Computed values

Calculations on a neutral Se vacancy defect (next to 3 Bi and 2 Sb) in a sheet of Bi₂Sb₂S₃Se₃ (30-atom cell, from the pure elements) with GGA-PBEsol (remark: doubtful: it relaxed to a cell whose proportions differ from the given one's by over 8%) yield a formation energy E_f of 1.24 eV.
Calculations on a neutral H interstitial defect in CaTl₂Br₄ (No. 2) (35-atom cell, from the pure elements) with PET-OMat-S (machine-learned potential) yield a formation energy E_f of 1.49 eV.
Calculations on neutral S on the Se site in CuIn₅S₄Se₄ (No. 111) (28-atom cell, from the pure elements) with HSE (remark: doubtful: it includes the strain energy of another functional's geometry) yield a formation energy E_f of -0.05 eV.
With r2SCAN+D3(BJ), we obtain for a neutral O vacancy defect (2-fold site) in CaP₂O₄H₄ (No. 15) (44-atom cell, from the pure elements) a formation energy E_f of 4.33 eV.
With PET-OMat-S (machine-learned potential), we obtain for a neutral B interstitial in LaPd3S4 (Pm-3n) (32-atom cell, from the pure elements) a formation energy E_f of 2.01 eV.
With r2SCAN+rVV10, we obtain for neutral Ir on the Mo site in TaMoIr₂Co₄ (No. 38) (32-atom cell, from the pure elements) (remark: doubtful: it includes the strain energy of another functional's geometry) a formation energy E_f of 0.65 eV.
Calculations on a neutral Zr-on-Ti antisite in ZrTi2O6 (C2) (36-atom cell, from the pure elements) with MACE-MPA-0 (machine-learned potential) yield a formation energy E_f of -0.05 eV.
With r²SCAN, we obtain for a neutral In vacancy (site 6 of 6) in In3NPSb (Cm) (36-atom cell, from the pure elements) a formation energy E_f of 3.31 eV.